Relaxed structures from a DFT study of Pb on Si's site at the 90° Shockley partial in Si (Fd-3m)

They can include metastable forms and reference structures, such as a clean host or a free molecule. Learned potentials proposed many of the starting structures, and made any amorphous part.

The defect in the dipole's cell (PbSi575, charge -2, net moment 0.1 μB), relaxed in r2SCAN:
576
Lattice="18.8433 -18.9121 -0.0004 21.0148 18.9121 -0.0003 0 0 15.3992" pbc="T T T"
Si 16.455 -12.989 0.046
Si 23.084 -12.99 0.042
Si 18.67 -12.202 0.037
Si 25.257 -12.157 0.034
Si 11.94 -9.826 0.033
Si 14.175 -9.035 -0.001
Si 9.704 -5.785 0.046
Si 26.255 9.062 0
Si 28.493 9.86 0.033
Si 15.166 12.168 0.035
Si 21.753 12.216 0.039
Si 17.339 13.004 0.042
Si 23.967 13.006 0.048
Si 21.011 -16.149 0.099
Si 16.562 -15.348 0.09
Si 7.475 -6.653 0.051
Si 9.697 -3.37 0.066
Si 31.768 -2.877 0.121
Si 5.067 -2.744 0.106
Si 35.368 2.76 0.107
Si 8.652 2.896 0.126
Si 30.958 3.459 0.089
Si 4.343 3.57 0.099
Si 30.755 5.84 0.052
Si 32.973 6.699 0.052
Si 17.238 15.356 0.097
Si 23.869 15.365 0.09
Si 19.415 16.165 0.099
Si 37.945 -0.389 0.183
Si 2.483 0.406 0.188
Si 35.69 0.403 0.247
Si 4.739 -0.389 0.255
Si 31.312 -0.596 0.52
Si 9.096 0.617 0.527
Si 11.364 0.623 1.429
Si 29.05 -0.654 1.451
Si 15.747 -0.4 1.692
Si 24.661 0.408 1.702
Si 26.361 -5.924 1.845
Si 26.421 -3.586 1.806
Si 13.147 -3.476 1.823
Si 19.887 -3.541 1.828
Si 28.647 -2.928 1.804
Si 15.444 -2.743 1.818
Si 22.119 -2.732 1.818
Si 22.401 -0.383 1.759
Si 18.003 0.394 1.755
Si 18.289 2.741 1.816
Si 24.928 2.761 1.849
Si 11.781 2.905 1.783
Si 13.997 3.59 1.802
Si 20.52 3.554 1.828
Si 14.059 5.929 1.842
Si 15.293 -9.835 1.929
Si 21.942 -9.843 1.916
Si 28.52 -9.798 1.864
Si 17.523 -9.053 1.917
Si 24.138 -9.036 1.906
Si 30.735 -6.79 1.86
Si 17.552 -6.692 1.875
Si 24.155 -6.693 1.866
Si 13.081 -5.854 1.878
Si 19.782 -5.899 1.866
Si 20.634 5.912 1.868
Si 27.32 5.914 1.913
Si 16.264 6.701 1.865
Si 22.864 6.709 1.879
Si 9.689 6.797 1.859
Si 16.283 9.045 1.906
Si 22.899 9.071 1.918
Si 11.905 9.806 1.864
Si 18.479 9.856 1.917
Si 25.13 9.857 1.93
Si 17.7 -16.14 2.024
Si 19.896 -15.348 2.016
Si 13.1 -13.007 1.986
Si 19.786 -12.992 1.969
Si 15.323 -12.203 1.968
Si 21.984 -12.197 1.961
Si 10.812 -9.02 1.96
Si 10.825 -6.618 1.96
Si 32.912 -5.977 1.964
Si 6.318 -5.881 1.981
Si 32.849 -3.645 2.034
Si 6.246 -3.509 2.018
Si 34.982 -2.758 2.032
Si 8.467 -2.646 2.027
Si 5.441 2.771 2.034
Si 34.228 3.535 2.043
Si 27.17 3.566 1.998
Si 7.571 3.661 2.038
Si 7.51 5.992 1.965
Si 29.597 6.634 1.966
Si 29.609 9.038 1.961
Si 18.439 12.21 1.961
Si 25.106 12.226 1.966
Si 20.637 13.008 1.969
Si 20.532 15.363 2.016
Si 22.729 16.157 2.023
Si 1.411 -0.395 2.106
Si 39.017 0.412 2.103
Si 32.028 2.669 2.07
Si 34.624 -0.41 2.195
Si 5.808 0.424 2.203
Si 8.088 -0.308 2.387
Si 32.346 0.317 2.376
Si 12.381 -0.307 3.424
Si 28.023 0.317 3.423
Si 25.733 -0.393 3.605
Si 14.672 0.4 3.593
Si 29.649 -3.766 3.749
Si 16.544 -3.543 3.75
Si 23.189 -3.527 3.745
Si 18.8 -2.751 3.749
Si 25.411 -2.737 3.722
Si 12.025 -2.647 3.74
Si 19.077 -0.401 3.687
Si 21.322 0.413 3.69
Si 15.005 2.743 3.718
Si 17.224 3.537 3.744
Si 10.778 3.755 3.733
Si 18.635 -9.84 3.847
Si 25.223 -9.824 3.836
Si 27.42 -9.05 3.791
Si 14.164 -9.048 3.849
Si 20.849 -9.046 3.836
Si 14.192 -6.669 3.808
Si 20.876 -6.688 3.796
Si 27.419 -6.73 3.774
Si 29.643 -6.067 3.78
Si 16.444 -5.903 3.794
Si 23.089 -5.883 3.786
Si 28.385 2.66 3.787
Si 21.586 2.763 3.762
Si 23.834 3.557 3.771
Si 17.33 5.893 3.785
Si 23.968 5.921 3.801
Si 10.784 6.06 3.772
Si 13.004 6.736 3.771
Si 19.542 6.702 3.797
Si 26.212 6.718 3.833
Si 13.004 9.056 3.791
Si 19.573 9.06 3.837
Si 15.199 9.835 3.834
Si 21.786 9.857 3.848
Si 21.011 -16.149 3.95
Si 16.575 -15.344 3.949
Si 16.46 -12.986 3.899
Si 23.084 -12.99 3.892
Si 18.673 -12.199 3.889
Si 25.257 -12.158 3.884
Si 11.926 -9.847 3.883
Si 7.476 -6.649 3.901
Si 9.704 -5.783 3.897
Si 9.697 -3.368 3.916
Si 30.725 3.386 3.92
Si 4.344 3.57 3.949
Si 30.718 5.8 3.902
Si 32.948 6.667 3.903
Si 26.248 9.088 3.864
Si 28.493 9.866 3.885
Si 15.166 12.17 3.883
Si 21.753 12.217 3.889
Si 17.339 13.004 3.892
Si 23.968 13.006 3.897
Si 17.238 15.356 3.947
Si 23.869 15.365 3.94
Si 19.415 16.164 3.949
Si 31.769 -2.882 3.973
Si 5.067 -2.744 3.956
Si 37.947 -0.39 4.035
Si 2.483 0.406 4.037
Si 35.387 2.762 3.972
Si 8.651 2.897 3.975
Si 4.739 -0.388 4.104
Si 35.692 0.402 4.099
Si 31.32 -0.6 4.363
Si 9.095 0.618 4.377
Si 29.05 -0.608 5.28
Si 11.363 0.622 5.278
Si 15.745 -0.402 5.543
Si 28.639 -2.894 5.634
Si 22.401 -0.38 5.607
Si 18.001 0.393 5.606
Si 24.657 0.411 5.552
Si 11.78 2.905 5.632
Si 13.995 3.589 5.65
Si 28.521 -9.8 5.714
Si 30.738 -6.796 5.714
Si 17.551 -6.693 5.724
Si 24.157 -6.689 5.715
Si 13.079 -5.857 5.728
Si 19.782 -5.899 5.715
Si 26.363 -5.921 5.693
Si 26.423 -3.581 5.655
Si 13.145 -3.478 5.673
Si 19.889 -3.541 5.677
Si 15.441 -2.745 5.668
Si 22.122 -2.73 5.666
Si 18.281 2.742 5.67
Si 24.963 2.755 5.675
Si 27.266 3.486 5.701
Si 20.507 3.556 5.687
Si 14.059 5.927 5.69
Si 20.632 5.914 5.72
Si 27.335 5.869 5.734
Si 16.263 6.701 5.714
Si 22.862 6.71 5.73
Si 9.69 6.796 5.709
Si 11.907 9.801 5.717
Si 13.089 -13.018 5.833
Si 19.789 -12.991 5.82
Si 15.316 -12.21 5.816
Si 21.985 -12.195 5.811
Si 15.289 -9.84 5.778
Si 21.944 -9.841 5.766
Si 17.519 -9.055 5.766
Si 10.81 -9.024 5.809
Si 24.14 -9.034 5.755
Si 10.824 -6.621 5.809
Si 32.914 -5.979 5.814
Si 6.318 -5.879 5.832
Si 7.51 5.992 5.816
Si 29.592 6.633 5.813
Si 16.283 9.046 5.754
Si 29.606 9.036 5.81
Si 22.898 9.073 5.77
Si 18.478 9.856 5.766
Si 25.124 9.87 5.789
Si 18.439 12.211 5.81
Si 25.103 12.236 5.821
Si 20.637 13.008 5.819
Si 17.707 -16.139 5.878
Si 19.901 -15.347 5.87
Si 32.852 -3.647 5.884
Si 6.246 -3.508 5.869
Si 34.983 -2.755 5.882
Si 8.467 -2.645 5.877
Si 31.955 2.658 5.879
Si 5.443 2.771 5.883
Si 34.179 3.522 5.869
Si 7.572 3.661 5.888
Si 20.532 15.364 5.866
Si 22.729 16.158 5.872
Si 1.412 -0.394 5.956
Si 34.617 -0.407 6.046
Si 39.019 0.412 5.954
Si 5.807 0.423 6.053
Si 8.088 -0.308 6.237
Si 32.333 0.318 6.227
Si 12.378 -0.308 7.272
Si 28.03 0.313 7.279
Si 25.738 -0.388 7.45
Si 14.669 0.401 7.442
Si 19.077 -0.403 7.537
Si 21.325 0.413 7.537
Si 27.422 -9.048 7.64
Si 20.876 -6.688 7.645
Si 27.42 -6.728 7.622
Si 29.64 -6.051 7.622
Si 16.442 -5.905 7.644
Si 23.09 -5.882 7.634
Si 29.643 -3.744 7.583
Si 16.544 -3.545 7.599
Si 23.19 -3.524 7.594
Si 18.8 -2.752 7.597
Si 25.413 -2.734 7.571
Si 12.023 -2.649 7.59
Si 14.997 2.743 7.569
Si 28.389 2.655 7.597
Si 21.605 2.763 7.599
Si 17.214 3.538 7.593
Si 23.861 3.555 7.604
Si 10.779 3.754 7.583
Si 17.327 5.895 7.635
Si 23.971 5.917 7.648
Si 10.784 6.059 7.622
Si 13.005 6.73 7.621
Si 19.539 6.705 7.647
Si 13.007 9.048 7.64
Si 16.455 -12.989 7.746
Si 23.086 -12.989 7.742
Si 18.67 -12.201 7.737
Si 25.258 -12.156 7.734
Si 11.924 -9.852 7.733
Si 18.634 -9.841 7.695
Si 25.224 -9.822 7.685
Si 14.162 -9.051 7.698
Si 20.848 -9.046 7.685
Si 14.191 -6.672 7.657
Si 9.703 -5.785 7.746
Si 30.714 5.796 7.748
Si 26.224 6.686 7.662
Si 19.57 9.063 7.687
Si 26.254 9.067 7.701
Si 15.201 9.833 7.684
Si 21.784 9.86 7.698
Si 28.492 9.864 7.734
Si 15.168 12.168 7.732
Si 21.751 12.219 7.739
Si 17.34 13.004 7.742
Si 23.964 13.015 7.748
Si 21.018 -16.149 7.799
Si 16.555 -15.348 7.789
Si 7.474 -6.651 7.751
Si 9.696 -3.37 7.766
Si 31.772 -2.884 7.822
Si 5.067 -2.743 7.806
Si 35.357 2.759 7.806
Si 8.652 2.896 7.826
Si 30.722 3.379 7.77
Si 4.349 3.571 7.798
Si 32.944 6.662 7.751
Si 17.238 15.357 7.796
Si 23.868 15.371 7.79
Si 19.415 16.166 7.798
Si 37.945 -0.389 7.883
Si 2.484 0.406 7.888
Si 35.688 0.403 7.947
Si 4.74 -0.388 7.955
Si 31.321 -0.605 8.216
Si 9.096 0.617 8.227
Si 29.054 -0.61 9.137
Si 11.364 0.622 9.129
Si 15.745 -0.401 9.391
Si 24.659 0.41 9.396
Si 26.364 -5.92 9.542
Si 26.424 -3.581 9.503
Si 13.146 -3.477 9.522
Si 19.888 -3.542 9.525
Si 28.641 -2.897 9.484
Si 15.442 -2.745 9.517
Si 22.12 -2.731 9.515
Si 22.4 -0.384 9.456
Si 17.999 0.394 9.453
Si 18.28 2.742 9.511
Si 24.965 2.755 9.52
Si 11.78 2.905 9.484
Si 27.266 3.486 9.507
Si 13.995 3.589 9.504
Si 20.507 3.556 9.519
Si 14.059 5.927 9.543
Si 15.288 -9.842 9.627
Si 21.944 -9.841 9.615
Si 28.521 -9.8 9.562
Si 17.518 -9.056 9.615
Si 24.14 -9.034 9.604
Si 30.74 -6.8 9.55
Si 17.55 -6.695 9.573
Si 24.157 -6.689 9.564
Si 13.079 -5.856 9.577
Si 19.78 -5.9 9.565
Si 20.632 5.914 9.565
Si 27.335 5.869 9.581
Si 16.263 6.701 9.565
Si 22.862 6.711 9.574
Si 9.69 6.796 9.558
Si 16.283 9.046 9.606
Si 22.897 9.073 9.616
Si 11.908 9.798 9.559
Si 18.478 9.857 9.617
Si 25.125 9.869 9.623
Si 17.705 -16.139 9.716
Si 19.9 -15.347 9.712
Si 13.088 -13.019 9.681
Si 19.788 -12.992 9.667
Si 15.315 -12.211 9.665
Si 21.985 -12.195 9.66
Si 10.81 -9.024 9.658
Si 10.824 -6.621 9.659
Si 32.915 -5.983 9.662
Si 6.318 -5.88 9.681
Si 32.854 -3.652 9.733
Si 6.246 -3.508 9.718
Si 34.983 -2.757 9.731
Si 8.467 -2.645 9.727
Si 31.952 2.656 9.732
Si 5.444 2.771 9.734
Si 34.177 3.52 9.719
Si 7.572 3.661 9.738
Si 7.51 5.992 9.665
Si 29.592 6.633 9.66
Si 29.607 9.036 9.658
Si 18.439 12.211 9.661
Si 25.103 12.235 9.663
Si 20.636 13.009 9.67
Si 20.531 15.364 9.716
Si 22.729 16.159 9.724
Si 1.41 -0.394 9.806
Si 39.016 0.412 9.803
Si 34.618 -0.408 9.894
Si 5.808 0.424 9.904
Si 8.088 -0.308 10.087
Si 32.335 0.316 10.077
Si 12.381 -0.307 11.123
Si 28.025 0.311 11.125
Si 25.732 -0.394 11.298
Si 14.672 0.4 11.293
Si 29.652 -3.775 11.417
Si 16.544 -3.543 11.448
Si 23.187 -3.528 11.442
Si 18.799 -2.751 11.445
Si 25.408 -2.738 11.418
Si 12.025 -2.648 11.44
Si 19.074 -0.401 11.384
Si 21.319 0.413 11.383
Si 15.004 2.743 11.419
Si 28.386 2.66 11.407
Si 21.585 2.763 11.438
Si 17.224 3.537 11.444
Si 23.833 3.558 11.433
Si 10.778 3.755 11.434
Si 18.634 -9.841 11.544
Si 25.223 -9.825 11.534
Si 27.42 -9.052 11.489
Si 14.163 -9.049 11.548
Si 20.848 -9.047 11.534
Si 14.192 -6.67 11.506
Si 20.875 -6.689 11.494
Si 27.42 -6.732 11.469
Si 29.646 -6.074 11.463
Si 16.443 -5.904 11.492
Si 23.088 -5.884 11.484
Si 17.329 5.894 11.485
Si 23.969 5.921 11.493
Si 10.784 6.06 11.472
Si 13.004 6.735 11.472
Si 19.542 6.702 11.496
Si 26.214 6.713 11.495
Si 13.004 9.056 11.491
Si 19.573 9.06 11.537
Si 26.248 9.084 11.54
Si 15.2 9.834 11.536
Si 21.786 9.858 11.547
Si 21.011 -16.149 11.648
Si 16.572 -15.346 11.631
Si 16.458 -12.987 11.594
Si 23.084 -12.99 11.591
Si 18.672 -12.2 11.586
Si 25.257 -12.158 11.583
Si 11.926 -9.849 11.582
Si 7.476 -6.651 11.6
Si 9.704 -5.784 11.595
Si 9.697 -3.369 11.615
Si 35.383 2.759 11.641
Si 30.721 3.386 11.622
Si 4.344 3.57 11.648
Si 30.716 5.798 11.595
Si 32.947 6.665 11.6
Si 28.493 9.864 11.582
Si 15.166 12.168 11.584
Si 21.752 12.217 11.588
Si 17.339 13.004 11.592
Si 23.967 13.006 11.597
Si 17.237 15.357 11.647
Si 23.869 15.365 11.64
Si 19.415 16.165 11.649
Si 31.772 -2.893 11.671
Si 5.067 -2.744 11.656
Si 37.944 -0.39 11.734
Si 2.483 0.406 11.737
Si 8.652 2.897 11.676
Si 4.739 -0.388 11.804
Si 35.688 0.402 11.798
Si 31.324 -0.614 12.063
Si 9.096 0.618 12.077
Si 29.05 -0.68 12.946
Si 11.364 0.622 12.978
Si 15.746 -0.402 13.242
Si 24.65 0.408 13.242
Si 27.169 3.548 13.219
Si 26.412 -3.595 13.35
Si 28.637 -2.948 13.311
Si 22.395 -0.38 13.302
Si 18.004 0.393 13.304
Si 24.922 2.758 13.346
Si 11.781 2.905 13.333
Si 28.52 -9.798 13.413
Si 30.736 -6.792 13.409
Si 17.552 -6.692 13.422
Si 24.152 -6.697 13.413
Si 13.08 -5.855 13.427
Si 19.782 -5.899 13.414
Si 26.359 -5.931 13.39
Si 13.146 -3.477 13.372
Si 19.887 -3.54 13.374
Si 15.443 -2.744 13.367
Si 22.119 -2.732 13.363
Si 18.29 2.742 13.366
Si 13.997 3.59 13.352
Si 20.52 3.554 13.378
Si 14.059 5.929 13.392
Si 20.634 5.912 13.417
Si 27.321 5.898 13.406
Si 16.264 6.701 13.415
Si 22.865 6.709 13.425
Si 9.689 6.797 13.409
Si 11.905 9.804 13.414
Si 13.096 -13.013 13.529
Si 19.786 -12.993 13.518
Si 15.321 -12.206 13.513
Si 21.983 -12.198 13.51
Si 15.292 -9.836 13.476
Si 21.941 -9.845 13.465
Si 17.522 -9.054 13.464
Si 10.811 -9.022 13.507
Si 24.137 -9.039 13.454
Si 10.824 -6.62 13.508
Si 32.914 -5.98 13.515
Si 6.319 -5.881 13.531
Si 34.22 3.527 13.549
Si 7.51 5.992 13.515
Si 29.595 6.628 13.509
Si 16.283 9.045 13.456
Si 29.607 9.033 13.509
Si 22.9 9.071 13.467
Si 18.479 9.856 13.467
Si 25.129 9.858 13.479
Si 18.439 12.21 13.511
Si 25.106 12.227 13.517
Si 20.637 13.007 13.519
Si 17.7 -16.14 13.57
Si 19.896 -15.348 13.565
Si 32.852 -3.649 13.586
Si 6.246 -3.509 13.568
Si 34.982 -2.755 13.582
Si 8.467 -2.646 13.577
Si 32.015 2.665 13.553
Si 5.441 2.771 13.584
Si 7.571 3.661 13.588
Si 20.532 15.363 13.566
Si 22.729 16.157 13.573
Si 1.411 -0.395 13.655
Si 34.614 -0.407 13.747
Si 39.018 0.412 13.652
Si 5.807 0.423 13.753
Si 8.088 -0.308 13.936
Si 32.33 0.32 13.927
Si 27.995 0.088 14.949
Si 12.38 -0.308 14.972
Si 25.692 -0.435 15.144
Si 14.672 0.401 15.142
Si 19.08 -0.401 15.237
Si 21.329 0.414 15.237
Si 27.421 -9.048 15.34
Si 20.869 -6.695 15.344
Si 27.419 -6.728 15.322
Si 29.641 -6.054 15.322
Si 16.448 -5.899 15.343
Si 23.081 -5.896 15.334
Si 29.643 -3.749 15.284
Si 16.547 -3.54 15.299
Si 23.171 -3.545 15.294
Si 25.387 -2.768 15.271
Si 18.803 -2.749 15.297
Si 12.025 -2.649 15.289
Pb 28.439 2.646 15.31
Si 15.004 2.744 15.269
Si 21.61 2.764 15.299
Si 17.224 3.537 15.293
Si 23.865 3.559 15.304
Si 10.779 3.754 15.283
Si 17.33 5.894 15.334
Si 23.968 5.919 15.347
Si 10.784 6.06 15.322
Si 13.004 6.735 15.321
Si 19.543 6.702 15.346
Si 13.004 9.055 15.341
Si 18.632 -9.844 15.395
Si 25.223 -9.823 15.384
Si 20.845 -9.052 15.385
Si 14.198 -6.661 15.356
Si 26.221 6.682 15.36
Si 19.573 9.06 15.386
Si 15.2 9.834 15.385
Si 21.787 9.857 15.397
